ZnAl₂O₄ spinel (partner: Pd(001)) was studied in r²SCAN+rVV10, where its work of adhesion to Pd(001) by r2SCAN+rVV10 equals 1.48 J/m², its wetting ratio with Pd(001) by r2SCAN+rVV10 equals 0.35 and its energy of the interface with Pd(001) by r2SCAN+rVV10 equals 2.54 J/m². Mg₂NiO₄ (space group P4₁22, #91) (partner: Pd(001)) was studied in r²SCAN+rVV10, where its work of adhesion to Pd(001) by r2SCAN+rVV10 equals 1.83 J/m², its wetting ratio with Pd(001) by r2SCAN+rVV10 equals 0.44 and its energy of the interface with Pd(001) by r2SCAN+rVV10 equals 1.68 J/m². Within r²SCAN+rVV10, Ba₂TiO₄ (space group I4/mmm, #139) (partner: Pd(001)) is found to have a work of adhesion to Pd(001) by r2SCAN+rVV10 of 1.09 J/m². Within r²SCAN+rVV10, tetragonal WO₃ (space group P4/nmm, #129) is found to have a work of adhesion to Pd(001) by r2SCAN+rVV10 of 0.83 J/m².